Formula & Space group & System & measured & Theory & Remark & Ionization potential (IP) [eV] \\
\hline
As₂SSb₂SeTe₄ & - & 2D sheet & - & PBEsol+D3(BJ) & doubtful & 5.28 \\
HgSe₂Zn(11-20) surface & P3m1 & 4.1 Å thick film & - & DFT (r2SCAN) & - & 6.06 \\
beta-InSe & P63/mmc & sheet, 2 layers & - & HSE06@PBE & - & 6.03 \\
cubic K2SiF6 & Fm-3m & (110) surface, 11.4 Å film & - & DFT (PBE) & - & 8.34 \\
GaInN₂(010) surface & Cm & 10.1 Å thick film & - & HSE06@PBE & - & 6.23 \\
O₆Sr₂TiZr(100) surface & I4/m & 5.7 Å thick film & - & vdW-DF-C09 & - & 5.23 \\
cinnabar mercuric telluride(10-10) surface & P3₁21 & 6.5 Å thick film & HgTe (F-43m): ionisation energy 5.5 eV (photoelectric threshold) & PBE+D3(BJ) & - & 4.78 \\
SrI₂ (strontium iodide) & Pnma & (100) surface, 6.3 Å thick film & - & DFT (PBE) & - & 6.42 \\
SSeW & - & 2D sheet & - & DFT (LDA) & doubtful & 6.02 \\
HfTiO₄ (hafnium titanate) & P2/c & (001) surface, 7.6 Å thick film & - & DFT (PBEsol) & - & 6.11 \\
BeCd4Se2Te3 & Cm & (010) surface, 8.7 Å film & - & PBEsol+D3 & - & 5.55 \\
InS (indium monosulfide) & R3m & 2D sheet, 1 monolayer & - & PBE+D3(BJ) & - & 6.41 \\
BiSb₃Se₆ & - & 2D sheet & - & DFT (PBEsol) & - & 5.49 \\
AsCd₂I(11-20) surface & R3m & 6.7 Å thick film & - & DFT (PBEsol) & - & 5.31 \\
alpha-PbO & P4/nmm & sheet, 2 layers & - & HSE06@PBE & - & 5.02 \\
MoTe₄W & Pmma & 2D sheet, thickness of 2 layers & - & DFT (LDA) & - & 5.01 \\